Calculated properties

At the HSE06-D3(BJ)//r²SCAN+rVV10 level, the reaction N-H* + Sn(NMe2)4 → N-Sn(NMe2)3* + HNMe2 (first ligand exchange) on Si(100)-(2×1) fully terminated by H–Si–Si–NH2 dimers, all oriented the same way along the row (slab area 1.18 nm² per cell) (remark: its k-points omit Γ, so the gap may be too wide) shows a lowest unoccupied orbital energy of the slab on the vacuum scale after the step, once any gaseous product has left of -2.32 eV. At the GGA-PBEsol level, the band of the antisymmetric deformation of CH3 bonded to C (12 modes per cell) at the reacting site after the step O-H* + Hf(OiPr)4 → O-Hf(OiPr)3* + iPrOH on α-cristobalite SiO2(101) slab bearing 4.9 single silanols (≡Si-OH) per square nanometer of surface (supercell cross-section 1.6 nm²) (remark: not checked against measurements; another conformer than in r2SCAN+rVV10; the product may have lower forms) shows a surface-normal component of the infrared intensity per cell of 16 km/mol. At the r²SCAN level, substitutional P on the O site in Aurivillius-phase strontium bismuth tantalate in Cmc21 (site 8b, first coordination shell 1 × Ta, average site–Ta distance 1.89 Å) shows a phosphorus Bader net charge at a total defect charge of +7 of 3.89 e and a phosphorus Bader net charge at a total defect charge of -1 of -1.16 e. According to r²SCAN, an O atom (bonded to 1 Ga and 3 Zn; 2.99 Å from the defect) at an O vacancy holding one H (charge +1; as H on metal; the missing O was bonded to 1 Ga and 3 Zn; nearest metals Ga at 1.7 Å, Zn at 2.2 Å, Zn at 2.3 Å, Zn at 2.6 Å and Zn at 3.4 Å) in amorphous Ga-Zn oxide (Ga:Zn = 1:2) (remark: not checked against measurements; a learned potential made the glass; without the cell's charged background, about 0.2 eV higher per unit of positive charge; with the core hole its sign may differ) has an O 1s XPS binding energy shift (initial-state approximation) referenced to the mean of all O sites in the defect-free film of 0.28 eV and an initial-state oxygen 1s core-electron binding energy minus that of the same atom without the defect of 0.03 eV.